Calculated properties

Crystal; Space group; Case; Method; Result; experimental value
Pd2 Y1 Zr1; Amm2, no. 38; -; LDA; "mean density of states in a window of roughly ±0.2 eV centred on EF 0.720 states/eV per atom; average vF 3.475 10⁵ m/s"; -
Pt2 Sc1 Ti1; Pmma, no. 51; -; PBEsol+SOC; mean density of states in a window of roughly ±0.2 eV centred on EF 0.799 states/eV per atom; -
Pd3 Pt1 Sc2; R3̄m, no. 166; -; HSE06; "mean density of states in a window of roughly ±0.2 eV centred on EF 0.552 states/eV per atom; Hill shear modulus 55.88 GPa; Young's modulus (Voigt–Reuss–Hill average) 149.8 GPa; c11 236.1 GPa; c12 121.5 GPa; c13 105.7 GPa"; -
Ge6SiC; P3m1; -0.75% biaxial strain in the (0001) plane; PBEsol; "mean density of states in a window of roughly ±0.2 eV centred on EF 0.096 states/eV per atom; total energy per atom referenced to zero strain 1.286 meV atom⁻¹; half-trace of the in-plane stress tensor (compression negative) -1.431 GPa"; -
Zr5Mo2; I4/mmm; -; HSE06; mean density of states in a window of roughly ±0.2 eV centred on EF 1.077 states/eV per atom; -
PtPbAsO6; P312; -; HSE03; "mean density of states in a window of roughly ±0.2 eV centred on EF 0.335 states/eV per atom; Hill shear modulus 65.37 GPa; Young's modulus (Voigt–Reuss–Hill average) 168.0 GPa; c11 295.3 GPa; c12 136.6 GPa; c13 75.75 GPa"; -
alpha′-CoFe; -; -; PBEsol; "mean density of states in a window of roughly ±0.2 eV centred on EF 0.792 states/eV per atom; average vF 3.717 10⁵ m/s; DOS spin polarization near EF -59.89 %; highest spin magnetic moment among all atomic sites 2.775 μ_B"; ordered moment = 3.05 μB (ordered CsCl type, for Fe, approximate)
Hf2NbBi; P4/mmm; -; r2SCAN; "mean density of states in a window of roughly ±0.2 eV centred on EF 0.594 states/eV per atom; average vF 4.653 10⁵ m/s"; -
As1 Au1 Te4; C2/m, no. 12; under an applied pressure of 6 GPa; HSE06; mean density of states in a window of roughly ±0.2 eV centred on EF 0.418 states/eV per atom; -
Pd1 Ta2; P4/nmm, no. 129; sheared by +2.25% between the [001] and [100] axes; HSE06; "mean density of states in a window of roughly ±0.2 eV centred on EF 0.650 states/eV per atom; total energy per atom referenced to zero strain 2.582 meV atom⁻¹; tangential stress 2.166 GPa"; -
L12 NbZn₃; Pm3̄m, no. 221; -; mBEEF; "mean density of states in a window of roughly ±0.2 eV centred on EF 0.330 states/eV per atom; average vF 5.729 10⁵ m/s"; -
ordered Si₁.₅Ge₀.₅C; I4̄m2, no. 119; biaxially strained by +3% in the (100) plane; N12; "mean density of states in a window of roughly ±0.2 eV centred on EF 0.205 states/eV per atom; half-trace of the in-plane stress tensor (compression negative) 4.848 GPa"; -